Calculated properties

According to r2SCAN+rVV10, a surface Pt atom (bonded to H and 9 Pt, and to 2 B of the adsorbate; 0.2 Å above the adsorbate-free surface's top heavy atom) beside reacted B2H6 (split into B2H3 (on Pt) and 3 × H (on Pt)) on adsorbate-free Pt (111) facet (coverage 0.94 per nm²) (remark: other products may be lower) has a bond length Pt-H of 1.91 Å, a shortest bond length Pt-Pt of 2.77 Å, a longest bond length Pt-Pt of 2.91 Å and a bond length Pt-B (to the adsorbate) of 2.13 Å.